adsorbate-free W(100), one impact of a neutral 25 eV He atom, incident along the normal, on a line that passes 1.16 Å from W at the top and 1.63 Å from W at the top, slab at 0 K, depths below the host's highest atom, negative above it by r²SCAN molecular dynamics (remark: one trajectory, not a mean) -> kinetic energy (KE) of the substrate atoms at a simulation time of 0.4 fs 0.00 eV, kinetic energy (KE) of the substrate atoms at a simulation time of 2.3 fs 0.00 eV, kinetic energy (KE) of the substrate atoms at a simulation time of 4.1 fs 0.00 eV, kinetic energy (KE) of the substrate atoms at a simulation time of 6 fs 0.00 eV, kinetic energy (KE) of the substrate atoms at a simulation time of 8 fs 0.01 eV, kinetic energy (KE) of the substrate atoms at a simulation time of 10.3 fs 0.14 eV
initially clean buckled-dimer Si(100)-p(2×2) with 13.5 F atoms added per nm², one impact of a neutral 5 eV Cl atom, incident along the normal, aimed at a point 0.1 Å from the highest Si atom, on a line that passes 1.30 Å from F 0.8 Å above the top and 1.50 Å from F 0.6 Å above the top, slab at 0 K, depths below the host's highest atom, negative above it by r²SCAN molecular dynamics (remark: one trajectory, not a mean) -> kinetic energy (KE) of the substrate atoms at a simulation time of 1.3 fs 0.00 eV, kinetic energy (KE) of the substrate atoms at a simulation time of 13.2 fs 0.01 eV, kinetic energy (KE) of the substrate atoms at a simulation time of 25.1 fs 0.13 eV, kinetic energy (KE) of the substrate atoms at a simulation time of 42.4 fs 2.54 eV, kinetic energy (KE) of the substrate atoms at a simulation time of 44.7 fs 2.89 eV, kinetic energy (KE) of the substrate atoms at a simulation time of 74.3 fs 2.03 eV
amorphous SiO2 with 4.1 Si-CH3 per nm², one impact of a neutral 25 eV Xe atom, incident along the normal, aimed at a point 0.1 Å from the highest Si atom, on a line that passes 1.28 Å from H 1.7 Å above the top and 1.40 Å from C 0.8 Å above the top, slab at 0 K, depths below the host's highest atom, negative above it by r²SCAN molecular dynamics (remark: the total energy wasn't well conserved; one trajectory, not a mean; a learned potential made the glass) -> kinetic energy (KE) of the substrate atoms at a simulation time of 64.3 fs 5.13 eV, kinetic energy (KE) of the substrate atoms at a simulation time of 74.8 fs 9.17 eV, kinetic energy (KE) of the substrate atoms at a simulation time of 155.8 fs 9.39 eV, kinetic energy (KE) of the substrate atoms at a simulation time of 236.5 fs 7.86 eV, kinetic energy (KE) of the substrate atoms at a simulation time of 357.6 fs 9.07 eV, kinetic energy (KE) of the substrate atoms at a simulation time of 438.6 fs 7.25 eV